Simulation summary

compound  space group  theory  result
AgCuZnSiTe4  I-4  HSE03+SOC  theoretical band gap 0.6 eV
YTi2InC  P4/mmm  GGA-PBEsol  lowest optical phonon at the zone centre (negative if imaginary) 84.19 cm⁻¹